Simulation summary

compound  symmetry  system  functional  remark  electron effective mass m* [m_e]
HgZn5S5Se  P3m1  -  HSE06  -  0.20
MgCdO2  Pmmn  -  BEEF-vdW  -  0.21
BeO  P42/mnm  -3% uniaxial strain along [100]  r2SCAN  -  0.58
Mg6GeO8  Fm-3m  -  LDA  -  0.36
C20Cl14N4  P-1  at 3 GPa  WC  -  1.88
KInBr3  R3  -  HSE06  -  0.51
AlN (aluminum nitride)  Fm-3m  -1% uniaxial strain along [110]  PBEsol  -  0.39
CH4N2Se  Pmc21  +3.6% shear strain between [100] and [001]  HISS  -  1.64
C10H8BrNO2S  P-1  -  mBEEF  -  1.95
BaSrTiSe4  P21/m  -  r2SCAN  -  1.37
Ca3Sc3Sn2TaO14  P321  -  r2SCAN  -  0.58
Cd4SeSTe2  Aem2  -  optPBE-vdW  -  0.05
Ba3SnS4  Pmm2  -  PBEsol  -  0.50
γ-TaNO  -  +2.25% shear strain between [100] and [010]  r2SCAN  doubtful  1.20
CdGa2GeAs4  I-42m  -  r2SCAN  -  0.03
C7H8N4Te  P21  -  rVV10  -  4.66
C10H6F6N2O2  P-1  at 2 GPa  HSE06+D3(BJ)  -  1.91
Mg4TiSnO8  P-1  -1.5% biaxial strain in the (001) plane, other dimensions held  PBEsol  -  0.95
LaScAl2O6  P4/mmm  +1.5% shear strain between [100] and [001]  r2SCAN  -  0.80
Rb2TiBr4I2  C2/m  -  LDA  doubtful  1.19
Co4P4Se3S  R3  -  PBEsol  doubtful: two programs disagree under PBEsol  3.15
MgPbZn2Te4  Amm2  -  HSE06  -  0.20
CaAl2As2  R-3m  -  SCAN  -  0.34
carbon dioxide-III  -  at 8 GPa  rev-vdW-DF2  -  1.17